Calculated properties

At the DFT-r2SCAN level, V_O with NH added, near the amorphous HfO2/amorphous In2O3 interface (at a depth of 2.0 Å in amorphous HfO2 from interface 1) (remark: one site in one model; shallow levels aren't counted; the passivant doesn't stay bonded at the defect; the defect moves or rebonds away from this site; a nearby site is lower; a lower state of another sort isn't counted; includes a wider rearrangement of the stack; a more oxidized form may be more stable) shows an energetically favored charge state with the Fermi level at the top of the valence band of amorphous In2O3 of 6 e.